Formula, Symmetry, Case, Theory, Density of states within about 0.4 eV of the Fermi energy [states/eV per atom]
ZrWN2, "P-6m2, no. 187", "substitutional Bi impurity at the Zr site (Bi_Zr), 1 in 8", PBEsol, 0.412
Ti4WAl2C3, "R3m, no. 160", "neutral vacancy on the Ti sublattice (V_Ti) (site 1 of 4), 40-atom cell", PBEsol, 0.364